4Hb-TaS$_{2}$ (space group P6$_{3}$/mmc)
functional: DFT-LDA
lowest q = 0 optical phonon frequency ν$_{opt}$ (minus sign if imaginary): 24.97 cm-1

orthorhombic Ru$_{3}$Al$_{5}$ (space group Pmm2)
functional: PET-MAD-S 1.6 (machine-learned potential)
lowest q = 0 optical phonon frequency ν$_{opt}$ (minus sign if imaginary): 54.10 cm-1

rhombohedral Ga$_{3}$AlN$_{2}$As$_{2}$ (space group R3m)
functional: DFT (PBEsol)
lowest q = 0 optical phonon frequency ν$_{opt}$ (minus sign if imaginary): 51.47 cm-1

CsCaP (space group P4/nmm), +1% biaxial strain in the (001) plane, other dimensions held
functional: DFT (PBEsol)
lowest q = 0 optical phonon frequency ν$_{opt}$ (minus sign if imaginary): 47.26 cm-1
average ε$_{∞}$: 6.023
direction-averaged n(0): 2.454
extraordinary minus ordinary refractive index: -0.031

Ga2O3 (space group Pbcn), -1% biaxial strain in the (100) plane
functional: r2SCAN meta-GGA
lowest q = 0 optical phonon frequency ν$_{opt}$ (minus sign if imaginary): 142.4 cm-1
average ε$_{∞}$: 4.178
direction-averaged n(0): 2.044
measured: unstrained Ga2O3 (C2/m): electronic permittivity = 3.7 (square of refractive index); unstrained Ga2O3 (β, C2/m): refractive index = 1.95 (at 589 nm)

tetragonal Zr$_{2}$Pt$_{2}$GaSb (space group I$\bar{4}$2d), at 2 gigapascals
functional: PET-MAD-S 1.6 (machine-learned potential)
lowest q = 0 optical phonon frequency ν$_{opt}$ (minus sign if imaginary): 93.90 cm-1

Mg2SiO4 (space group Fd-3m), -1.2% biaxial strain in the (001) plane
functional: r2SCAN meta-GGA
lowest q = 0 optical phonon frequency ν$_{opt}$ (minus sign if imaginary): 208.9 cm-1
average ε$_{∞}$: 2.894
direction-averaged n(0): 1.701
extraordinary minus ordinary refractive index: 0.008
measured: unstrained Mg2SiO4 (forsterite): refractive index = 1.67 (at 589 nm, single value for birefringent crystal); unstrained Mg2SiO4 (forsterite, Pnma): size of the birefringence = 0.035 (at 589 nm, gamma minus alpha)

trigonal Bi$_{2}$O$_{2}$S (space group P$\bar{3}$m1), (0001)-plane biaxial strain: +2%, cell clamped out of plane
functional: AM05
lowest q = 0 optical phonon frequency ν$_{opt}$ (minus sign if imaginary): 63.09 cm-1